Calculated properties

amorphous ternary oxide containing gallium and zinc in a mole ratio of 1 to 2, O atom (neighbours Ga at 1.83 Å (which has 4 O), Ga at 1.94 Å (5 O), Zn at 2.05 Å (5 O); H at 2.29 Å; 2.29 Å from the defect) at interstitial H (charge 0; as H on metal; nearest metals Zn at 1.7 Å, Ga at 1.9 Å, Ga at 2.7 Å, Zn at 2.9 Å and Ga at 2.9 Å) | LAK on r2SCAN geometries (remark: a learned potential made the glass; the structure isn't a minimum in HSE06; this form is never the stable one in HSE06) | N_s↑ − N_s↓ in the atom's PAW sphere 0.004 electrons | p-projected spin density integrated over the atomic PAW sphere 0.109 electrons
a-InGaZnO₄ (cooling rate 3 K/ps), O atom (neighbours Zn at 1.88 Å (which has 3 O), In at 2.10 Å (5 O), In at 2.17 Å (4 O); 4.32 Å from the defect) at an O vacancy holding one H (charge 0; as H on metal; the missing O was bonded to 1 In, 1 Ga and 1 Zn; nearest metals Zn at 1.7 Å, In at 2.0 Å, Ga at 2.4 Å, Ga at 3.4 Å and Ga at 3.6 Å) | r²SCAN (remark: a learned potential made the glass; this form is never the stable one in HSE06) | N_s↑ − N_s↓ in the atom's PAW sphere 0.008 electrons | p-projected spin density integrated over the atomic PAW sphere 0.073 electrons
a-Ga₂O₃, Ga atom (neighbours O at 1.84, 1.85, 1.89 and 1.91 Å; nearest metal Ga at 3.11 Å; 3.72 Å from the defect) at an O vacancy holding one H (charge 0; as H on metal; the missing O was bonded to 3 Ga; nearest metals Ga at 1.8 Å, Ga at 2.2 Å, Ga at 2.2 Å, Ga at 3.0 Å and Ga at 3.2 Å) | r²SCAN (remark: a learned potential made the glass; this form is never the stable one in HSE06) | N_s↑ − N_s↓ in the atom's PAW sphere 0.003 electrons | p-projected spin density integrated over the atomic PAW sphere 0.000 electrons | l = 2 spin population in the atom's PAW augmentation sphere 0.001 electrons
amorphous In-Ga oxide (In:Ga = 2:1), In atom (neighbours O at 2.11, 2.15, 2.18, 2.20 and 2.21 Å; nearest metal In at 3.13 Å; 2.14 Å from the defect) at an O vacancy (charge +1; the missing O was bonded to 3 In and 1 Ga; nearest metals In at 1.9 Å, In at 2.1 Å, Ga at 2.2 Å, In at 2.7 Å and Ga at 3.3 Å) | r²SCAN (remark: a learned potential made the glass; this form is never the stable one in HSE06) | N_s↑ − N_s↓ in the atom's PAW sphere 0.028 electrons | p-projected spin density integrated over the atomic PAW sphere 0.030 electrons | l = 2 spin population in the atom's PAW augmentation sphere 0.013 electrons